gas-phase fragmentation of the MoH(CO)3⁻ anion to Mo(CO)3⁻ and atomic hydrogen was studied in ωB97M-V//ωB97X-D3(BJ) (remark: not checked against measurements; unsure, as CCSD(T) disagrees), where its dissociation energy at 0 K equals 3.55 eV.

Within r2SCAN+rVV10, Zn/Hf co-substituted wurtzite GaN with cation-site fractions of 16.7% Zn and 16.7% Hf ((0001) film at +2% biaxial strain, one quasi-random Ga32Zn8Hf8N48 cell) is found to have a mean Born effective charge of N (perpendicular to c) of -2.75 e and a mean Born effective charge of N (along c) of -2.95 e.

pyridine adsorbed on bare α-Al2O3(0001) (coverage 0.73 per nm², intact) was studied in rev-vdW-DF2//r2SCAN+rVV10, where its adsorption energy (negative if bound) equals -1.88 eV.

Within r2SCAN+rVV10, the reaction N-H* + InMe3 → N-InMe2* + CH4 (first ligand exchange) on (101)-oriented alpha-cristobalite SiO2 with a surface concentration of 4.9 NH2/nm2 (1.63 nm² cell) (remark: not checked against measurements; the surface is metastable, as it has a lower form) is found to have an adsorption energy before reaction (negative if bound) of -1.15 eV, a reaction energy (from the separated reactants to the separated products) of -1.25 eV, a reaction energy (from the separated reactants to the separated products, at the best site found) of -1.42 eV, a reaction energy (from the separated reactants to the adsorbed products, before desorption) of -1.47 eV and a desorption energy of the gaseous product of 0.22 eV.